Task: estimate the r2SCAN ΔSCF on r2SCAN+rVV10 geometries result for a C atom (bonded to N and 3 C) of gaseous tert-butylamine (tBuNH2) (isolated, in vacuum).
Answer: C 1s binding energy (referenced to the vacuum level, calibrated to one measured line) 291.48 eV, carbon 1s core-electron binding energy shift (ΔCEBE) from C bonded to 4 H in gaseous CH4 0.64 eV, ΔBE_initial(C 1s) vs. C bonded to 4 H in CH4(g) 1.59 eV and C 1s core-level shift minus its initial-state part, relative to C bonded to 4 H in gas-phase CH4 -0.95 eV

Task: estimate the BEEF-vdW on rescaled rev-vdW-DF2 geometries result for one magnesium atom incorporated in delta-phase Ni2Si at the nickel lattice site 4.4 Å below the (100) surface terminated by nickel (axis convention b < a < c) (remark: the same calculation in rev-vdW-DF2 missed its lab check on pure metals; the clean slab may be magnetic).
Answer: substitution energy of Mg for Ni relative to solid Mg and ferromagnetic bulk Ni 0.99 eV

Q: What does ωB97M-V//ωB97X-D3(BJ) give for the gas-phase dissociative electron attachment e⁻ + tBuOH → CH3C(CH2)(CH3)OH + H⁻ (parent molecule: tert-butanol) (remark: not checked against measurements)?
A: The thermochemical threshold at 0 K is 3.58 eV.

Task: estimate the r2SCAN meta-GGA result for Cu substituting for Al at the metastable form of the Σ5 (310)[001] symmetric tilt grain boundary in θ-CuAl2 (substituting for Al 1.5 Å from the boundary plane, one antisite atom per 0.91 nm²) (remark: not checked against measurements).
Answer: segregation energy from substitutional solution in the CuAl2 bulk (negative when the solute is bound) -0.50 eV

Task: estimate the ωB97M-V//ωB97X-D3(BJ) result for the dissociative (e,2e) reaction of gas-phase CoClBr leading to neutral CoCl and the Br⁺ ion (remark: not checked against measurements).
Answer: thermochemical threshold at 0 K 15.21 eV

Task: estimate the LAK on r2SCAN geometries result for an O atom (bonded to 2 Ga and 1 Zn; 3.61 Å from the defect) at interstitial H (charge +1; as a hydroxyl; nearest metals Ga at 2.4 Å, Ga at 2.4 Å, Ga at 2.7 Å, Ga at 2.8 Å and Ga at 3.2 Å) in a-InGaZnO (In:Ga:Zn = 1:2:1) (remark: such values missed their lab check; a learned potential made the glass; includes a lasting rearrangement of the glass).
Answer: ¹⁷O quadrupole coupling constant (C_Q) 4.65 MHz

Q: What does HSE06 on r2SCAN geometries give for a Ga atom (bonded to 4 O; 3.21 Å from the defect) at an O vacancy holding one H (charge -1; as H on metal; the missing O was bonded to 2 In and 1 Ga; nearest metals Ga at 1.7 Å, In at 2.6 Å, Ga at 3.2 Å, Zn at 3.3 Å and In at 3.5 Å) in low-density a-InGaZnO4 model with ρ = 4.75 g·cm⁻³ (remark: such values missed their lab check; a learned potential made the glass; it may ionize in a larger cell; metals trap two of the electrons, and in HSE06 such forms are almost never as stable as charge +1; the sign means little, as η is near 1)?
A: The gallium-71 quadrupolar coupling C_Q is 9.5 MHz.

Task: estimate the RPBE ΔSCF on r2SCAN+rVV10 geometries result for an S atom (bonded to H and C, and to 2 Mo of the surface) of intact adsorbed MeSH on clean Mo(110) surface (coverage 0.89 × 10¹⁴ cm⁻²) (remark: its lab check passed, but had no case like this; at best metastable, as a reacted form is lower).
Answer: S 2p3/2 binding energy (referenced to the Fermi level, calibrated to one measured line) 164.10 eV

Q: What does RPBE//rev-vdW-DF2 give for CH2NC* + O* → CHNC* + OH* on Ru(0001)?
A: The energy barrier measured from the isolated adsorbed reactants is 1.80 eV.

Q: What does PBE0-D3(BJ)//ωB97X-D3(BJ) give for the gas-phase dissociative electron attachment e⁻ + SiH(OMe)3 → SiH(OMe)2 + OCH3⁻ (remark: not checked against measurements)?
A: The thermochemical threshold at 0 K is 3.52 eV.

Task: estimate the binary-encounter-Bethe (BEB) theory on Hartree-Fock orbitals with an ωB97M-V threshold result for gaseous THF (name: tetrahydrofuran).
Answer: maximum total EI cross section 11.4 Å²

Task: estimate the HSE06 hybrid DFT result for an O vacancy near the interface of Al2O3 on GaN(0001) (1.1 Å into the amorphous Al2O3 from interface 2, the N face, (000-1), of GaN against Al2O3, at a site bonded to 3 Al) (remark: one site in one model; this method missed its lab check).
Answer: isotropic 27Al hyperfine splitting constant of the atom bearing the most spin density, in the +1 charge state 278.2 MHz